Computed values

the aqueous conversion of [Cd(NH2OH)2(H2O)5]²⁺ (distorted pentagonal bipyramidal, singlet, ligand bound by 1 O on N and 1 amine N, protonated at O on N and amine N) to [Cd(NH2OH)2(H2O)4]²⁺ (octahedral, singlet, ligand bound by 2 amine N, protonated at O on N ×2) (balanced by liquid water; ligand, in any protonation state: hydroxylamine) was studied in r2SCAN-D4/SMD//B3LYP-D4 with no outer waters (remark: not checked against measurements), where its ΔG⦵ at 25 °C equals 3.5 kJ mol⁻¹. the aqueous conversion of [NbOCl2(OH)(H2O)2] (distorted octahedral, singlet) to [NbOCl2(OH)(H2O)] (square pyramidal, singlet) (any H2O consumed or released counted as liquid water) was studied in PBE0-D3(BJ)/SMD//B3LYP-D4 with no outer waters (remark: not checked against measurements), where its ΔG⦵ at 25 °C equals 14.3 kJ mol⁻¹. Within PBE0-D3(BJ)/SMD//B3LYP-D4 with no outer waters, the aqueous conversion of [Pb(NO3)2(H2O)2] (roughly pentagonal pyramidal, singlet, ligand bound by 4 O) to [Pb(NO3)2(H2O)] (square pyramidal, singlet, ligand bound by 4 O) (balanced by liquid water; ligand, in any protonation state: nitrate) (remark: not checked against measurements; a structure keeps a stray imaginary mode) is found to have a ΔG⦵ at 25 °C of -0.8 kJ mol⁻¹. the aqueous conversion of [Ru(C6H4O2)2(H2O)2]⁻ (octahedral, doublet, ligand bound by 4 phenolic O) to [Ru(C6H4O2)2]⁻ (square planar, quartet, ligand bound by 4 phenolic O) (balanced by liquid water; ligand, in any protonation state: catecholate) was studied in ωB97M-V/SMD//B3LYP-D4 with no outer waters (remark: not checked against measurements), where its ΔG⦵ at 25 °C equals 38.6 kJ mol⁻¹. Within ωB97M-V/SMD//B3LYP-D4 with no outer waters, the aqueous conversion of [Mn(OH)3(H2O)3] (octahedral, quintet) to [Mn(OH)3(H2O)2] (square pyramidal, quintet) (balanced by liquid water) (remark: not checked against measurements) is found to have a ΔG⦵ at 25 °C of -0.7 kJ mol⁻¹. Within r2SCAN-D4/SMD//B3LYP-D4 with no outer waters, the aqueous conversion of [Ge(OH)2(H2O)] (trigonal pyramidal, singlet) to [Ge(OH)2] (bent, singlet) (any H2O consumed or released counted as liquid water) (remark: not checked against measurements) is found to have a ΔG⦵ at 25 °C of 7.5 kJ mol⁻¹. the aqueous conversion of [MnF2(H2O)4] (octahedral, sextet) to [MnF2(H2O)3] (trigonal bipyramidal, sextet) (any H2O consumed or released counted as liquid water) was studied in ωB97M-V/SMD//B3LYP-D4 with 12 explicit outer waters and a learned potential's vibrations (remark: not checked against measurements; unsure by about 10 kJ/mol), where its ΔG⦵ at 25 °C equals 16.0 kJ mol⁻¹. Within ωB97M-V/SMD//B3LYP-D4 with 12 explicit outer waters and a learned potential's vibrations, the aqueous conversion of [Ga(H2P2O7)(H2O)4]⁺ (octahedral, singlet, ligand bound by 2 phosphoryl O, protonated at phosphoryl O ×2) to [Ga(H2P2O7)(H2O)5]⁺ (octahedral, singlet, ligand bound by 1 phosphoryl O, protonated at phosphoryl O ×2) (balanced by liquid water; ligand, in any protonation state: pyrophosphate) (remark: not checked against measurements; unsure by about 10 kJ/mol) is found to have a ΔG⦵ at 25 °C of 15.0 kJ mol⁻¹. Within PBE0-D3(BJ)/SMD//B3LYP-D4 with no outer waters, the aqueous conversion of [Cu(CH2N5)2(H2O)3] (square pyramidal, doublet, ligand bound by 2 ring N) to [Cu(CH2N5)2(H2O)2] (square planar, doublet, ligand bound by 2 ring N) (balanced by liquid water; ligand, in any protonation state: 5-aminotetrazolate) (remark: not checked against measurements) is found to have a ΔG⦵ at 25 °C of 5.2 kJ mol⁻¹. the aqueous conversion of [Zn(C2O4)2(H2O)]²⁻ (trigonal bipyramidal, singlet, ligand bound by 4 carboxyl O) to [Zn(C2O4)2]²⁻ (tetrahedral, singlet, ligand bound by 4 carboxyl O) (balanced by liquid water; ligand, in any protonation state: oxalate) was studied in LC-ωPBE-D3(BJ)/SMD//B3LYP-D4 with no outer waters (remark: not checked against measurements), where its ΔG⦵ at 25 °C equals 6.1 kJ mol⁻¹. Within PBE0-D3(BJ)/SMD//B3LYP-D4 with no outer waters, the aqueous conversion of [Co(C6H5N3)(H2O)5]³⁺ (octahedral, singlet, ligand bound by 1 ring N, protonated at ring N) to [Co(C6H5N3)(H2O)5]³⁺ (octahedral, quintet, ligand bound by 1 ring N, protonated at ring N) (ligand, in any protonation state: benzotriazole) (remark: not checked against measurements) is found to have a ΔG⦵ at 25 °C of -11.1 kJ mol⁻¹. Within PBE0-D3(BJ)/SMD//B3LYP-D4 with no outer waters, the aqueous conversion of [MoO2(H3SiO4)(OH)(H2O)2] (distorted octahedral, singlet, ligand bound by 1 O, protonated at O ×3) to [MoO2(H3SiO4)(OH)] (tetrahedral, singlet, ligand bound by 1 O, protonated at O ×3) (balanced by liquid water; ligand, in any protonation state: silicate) (remark: not checked against measurements) is found to have a ΔG⦵ at 25 °C of -17.7 kJ mol⁻¹. Within LC-ωPBE-D3(BJ)/SMD//B3LYP-D4 with no outer waters, the aqueous conversion of [TiO(C2H3O2)(OH)3(H2O)]²⁻ (distorted octahedral, singlet, ligand bound by 1 carboxyl O) to [TiO(C2H3O2)(OH)3]²⁻ (square pyramidal, singlet, ligand bound by 1 carboxyl O) (balanced by liquid water; ligand, in any protonation state: acetate) (remark: not checked against measurements) is found to have a ΔG⦵ at 25 °C of -16.2 kJ mol⁻¹. the aqueous conversion of [Ru(C4H3O6)(H2O)3] (octahedral, doublet, ligand bound by 1 alcohol O and 2 carboxyl O, protonated at alcohol O) to [Ru(C4H3O6)(H2O)4] (octahedral, doublet, ligand bound by 1 alcohol O and 1 carboxyl O, protonated at alcohol O) (balanced by liquid water; ligand, in any protonation state: L-tartrate) was studied in PBE0-D3(BJ)/SMD//B3LYP-D4 with no outer waters (remark: not checked against measurements), where its ΔG⦵ at 25 °C equals 30.5 kJ mol⁻¹. the aqueous conversion of [As(HPO4)(OH)4]⁻ (trigonal bipyramidal, singlet, ligand bound by 1 phosphoryl O, protonated at phosphoryl O) to [AsO(H2PO4)(OH)3]⁻ (trigonal bipyramidal, singlet, ligand bound by 1 phosphoryl O, protonated at phosphoryl O ×2) (balanced by liquid water; ligand, in any protonation state: phosphate) was studied in ωB97M-V/SMD//B3LYP-D4 with no outer waters (remark: not checked against measurements), where its ΔG⦵ at 25 °C equals 9.5 kJ mol⁻¹. the aqueous conversion of [MoF6(H2O)] (capped trigonal prismatic, singlet) to [MoF6] (octahedral, singlet) (balanced by liquid water) was studied in ωB97M-V/SMD//B3LYP-D4 with no outer waters (remark: not checked against measurements), where its ΔG⦵ at 25 °C equals 0.4 kJ mol⁻¹. the aqueous conversion of [Ru(C7H3NO4)(H2O)3]⁺ (distorted octahedral, doublet, ligand bound by 2 carboxyl O and 1 ring N) to [Ru(C7H3NO4)(H2O)4]⁺ (octahedral, doublet, ligand bound by 1 carboxyl O and 1 ring N) (balanced by liquid water; ligand, in any protonation state: dipicolinate) was studied in LC-ωPBE-D3(BJ)/SMD//B3LYP-D4 with no outer waters (remark: not checked against measurements), where its ΔG⦵ at 25 °C equals 30.0 kJ mol⁻¹. the aqueous conversion of [Cu(NCS)(H2O)5]⁺ (octahedral, doublet, ligand bound by 1 N) to [Cu(NCS)(H2O)4]⁺ (square pyramidal, doublet, ligand bound by 1 N) (balanced by liquid water; ligand, in any protonation state: thiocyanate) was studied in PBE0-D3(BJ)/SMD//B3LYP-D4 with no outer waters (remark: not checked against measurements), where its ΔG⦵ at 25 °C equals 1.1 kJ mol⁻¹. the aqueous conversion of [Bi(HO2)2(H2O)4]⁺ (roughly octahedral, singlet, ligand bound by 2 O, protonated at O ×2) to [Bi(HO2)2(H2O)3]⁺ (square pyramidal, singlet, ligand bound by 2 O, protonated at O ×2) (balanced by liquid water; ligand, in any protonation state: peroxide) was studied in LC-ωPBE-D3(BJ)/SMD//B3LYP-D4 with no outer waters (remark: not checked against measurements), where its ΔG⦵ at 25 °C equals -7.0 kJ mol⁻¹. the aqueous conversion of [Bi(HO2)2(H2O2)(OH)] (distorted seesaw, singlet, ligand bound by 2 O and 1 OH, protonated at O ×3 and coordinated O) to [Bi(HO2)2(H2O2)(OH)(H2O)] (square pyramidal, singlet, ligand bound by 2 O and 1 OH, protonated at O ×3 and coordinated O) (balanced by liquid water; ligand, in any protonation state: peroxide) was studied in LC-ωPBE-D3(BJ)/SMD//B3LYP-D4 with no outer waters (remark: not checked against measurements), where its ΔG⦵ at 25 °C equals 17.7 kJ mol⁻¹. the aqueous conversion of [Ru(C2H7NO)(H2O)4]³⁺ (octahedral, doublet, ligand bound by 1 alcohol OH and 1 amine N, protonated at coordinated alcohol O) to [Ru(C2H7NO)(H2O)5]³⁺ (octahedral, doublet, ligand bound by 1 amine N, protonated at alcohol O) (balanced by liquid water; ligand, in any protonation state: ethanolamine) was studied in ωB97M-V/SMD//B3LYP-D4 with no outer waters (remark: not checked against measurements), where its ΔG⦵ at 25 °C equals 14.5 kJ mol⁻¹. the aqueous conversion of [Ce(C3H3O4)(OH)(H2O)6]²⁺ (square antiprismatic, singlet, ligand bound by 1 carboxyl O, protonated at carboxyl O) to [Ce(C3H3O4)(OH)(H2O)6]²⁺ (tricapped trigonal prismatic, singlet, ligand bound by 2 carboxyl O, protonated at carboxyl O) (ligand, in any protonation state: malonate) was studied in LC-ωPBE-D3(BJ)/SMD//B3LYP-D4 with no outer waters (remark: not checked against measurements), where its ΔG⦵ at 25 °C equals 6.4 kJ mol⁻¹. Within r2SCAN-D4/SMD//B3LYP-D4 with no outer waters, the aqueous conversion of [Fe(C6H4NO2)(H2O)4]²⁺ (octahedral, sextet, ligand bound by 1 carboxyl O and 1 ring N) to [Fe(C6H5NO2)(OH)(H2O)3]²⁺ (octahedral, sextet, ligand bound by 2 carboxyl O, protonated at ring N) (balanced by liquid water; ligand, in any protonation state: picolinate) (remark: not checked against measurements) is found to have a ΔG⦵ at 25 °C of 13.4 kJ mol⁻¹. the aqueous conversion of [Zn(C6H5O7)(H2O)3]⁻ (octahedral, singlet, ligand bound by 1 alcohol OH and 2 carboxyl O, protonated at coordinated alcohol O) to [Zn(C6H5O7)(H2O)2]⁻ (trigonal bipyramidal, singlet, ligand bound by 1 alcohol OH and 2 carboxyl O, protonated at coordinated alcohol O) (balanced by liquid water; ligand, in any protonation state: citrate) was studied in PBE0-D3(BJ)/SMD//B3LYP-D4 with no outer waters (remark: not checked against measurements), where its ΔG⦵ at 25 °C equals 2.6 kJ mol⁻¹. the aqueous conversion of [TeF4(H2O)] (distorted square pyramidal, singlet) to [TeF4(H2O)2] (octahedral, singlet) (any H2O consumed or released counted as liquid water) was studied in ωB97M-V/SMD//B3LYP-D4 with no outer waters (remark: not checked against measurements), where its ΔG⦵ at 25 °C equals 13.8 kJ mol⁻¹. Within LC-ωPBE-D3(BJ)/SMD//B3LYP-D4 with no outer waters, the aqueous conversion of [Cu(C3H4N2)(H2O)2]⁺ (distorted T-shaped, singlet, ligand bound by 1 ring N, protonated at ring N) to [Cu(C3H4N2)(H2O)]⁺ (linear, singlet, ligand bound by 1 ring N, protonated at ring N) (balanced by liquid water; ligand, in any protonation state: imidazole) (remark: not checked against measurements) is found to have a ΔG⦵ at 25 °C of -6.3 kJ mol⁻¹. Within ωB97M-V/SMD//B3LYP-D4 with no outer waters, the aqueous conversion of [In(HO2)2(H2O)5]⁺ (capped octahedral, singlet, ligand bound by 2 O, protonated at O ×2) to [In(HO2)2(H2O)4]⁺ (octahedral, singlet, ligand bound by 2 O, protonated at O ×2) (balanced by liquid water; ligand, in any protonation state: peroxide) (remark: not checked against measurements) is found to have a ΔG⦵ at 25 °C of -17.5 kJ mol⁻¹. Within ωB97M-V/SMD//B3LYP-D4 with no outer waters, the aqueous conversion of [Ni(C2H7O7P2)(H2O)5]⁺ (octahedral, triplet, ligand bound by 1 phosphoryl O, protonated at alcohol O and phosphoryl O ×3) to [Ni(C2H7O7P2)(H2O)4]⁺ (octahedral, triplet, ligand bound by 2 phosphoryl O, protonated at alcohol O and phosphoryl O ×3) (balanced by liquid water; ligand, in any protonation state: 1-hydroxyethane-1,1-diphosphonate) (remark: not checked against measurements) is found to have a ΔG⦵ at 25 °C of -8.3 kJ mol⁻¹. Within r2SCAN-D4/SMD//B3LYP-D4 with no outer waters, the aqueous conversion of [Co(OH)4(H2O)2]⁻ (octahedral, singlet) to [Co(OH)4]⁻ (tetrahedral, quintet) (balanced by liquid water) (remark: not checked against measurements) is found to have a ΔG⦵ at 25 °C of -48.4 kJ mol⁻¹. Within LC-ωPBE-D3(BJ)/SMD//B3LYP-D4 with no outer waters, the aqueous conversion of [La(SO4)(H2O)7]⁺ (capped square antiprismatic, singlet, ligand bound by 2 sulfuryl O) to [La(SO4)(H2O)7]⁺ (square antiprismatic, singlet, ligand bound by 1 sulfuryl O) (ligand, in any protonation state: sulfate) (remark: not checked against measurements) is found to have a ΔG⦵ at 25 °C of 6.3 kJ mol⁻¹. the aqueous conversion of [Cu(C2H3O2)(OH)(H2O)3] (square pyramidal, doublet, ligand bound by 1 carboxyl O) to [Cu(C2H3O2)(OH)(H2O)2] (square planar, doublet, ligand bound by 1 carboxyl O) (balanced by liquid water; ligand, in any protonation state: acetate) was studied in r2SCAN-D4/SMD//B3LYP-D4 with no outer waters (remark: not checked against measurements), where its ΔG⦵ at 25 °C equals 2.5 kJ mol⁻¹. Within LC-ωPBE-D3(BJ)/SMD//B3LYP-D4 with no outer waters, the aqueous conversion of [SnF2(H2O)] (distorted trigonal pyramidal, singlet) to [SnF2(H2O)2] (seesaw, singlet) (any H2O consumed or released counted as liquid water) (remark: not checked against measurements) is found to have a ΔG⦵ at 25 °C of 6.4 kJ mol⁻¹.